Compound; System; Theory; Remark; Isotropic ¹¹⁹Sn hyperfine coupling a [MHz]; Axial ¹¹⁹Sn hyperfine coupling b (A∥ = a + 2b) [MHz]
cassiterite (SnO2); oxygen–tin divacancy, charge -1, spin 1/2, about C1 symmetry, nucleus: Sn with 6 O at 2.02 to 2.08 Å, 3.93 Å from the atom with the most spin; DD-PBE0 on HSE06 geometries; the isotropic part lacks core polarization; 19.6; -0.37